Formula & System & Theory & Remark & Result \\
\hline
α-cristobalite SiO2(101) with 4.9 single Si-OH groups per nm² & reaction O-Hf(NEtMe)3* + AcOH → O-Hf(NEtMe)2(OAc)* + HNEtMe (co-reactant's ligand exchange; following O-H* + Hf(NEtMe)4 → O-Hf(NEtMe)3* + HNEtMe; the grafted Hf is bonded to one O and one OH of the surface), surface cell area 1.63 nm² & ωB97M-V//r2SCAN+rVV10 & not checked against measurements & adsorption energy before reaction (negative if bound) -0.99 eV; reaction energy (from the separated reactants to the separated products, at the best site found) -1.26 eV \\
hydroxylated monoclinic HfO2(-111), with 2.3 terminal OH, 2.3 bridging OH and 2.3 H2O per nm² & N atom (in C8H24N4Ta; bonded to 2 C and Ta; one of 3 alike) of the adsorbed product of the step O-H* + Ta(NMe2)5 → O-Ta(NMe2)4* + HNMe2, coverage 0.76 per nm² & HSE06 ΔSCF on r2SCAN+rVV10 geometries & its lab check passed, but had no case like this; the product may have lower forms & core-level N 1s binding energy (from the vacuum level of the adsorbate-free surface, calibrated to one measured line) 402.70 eV \\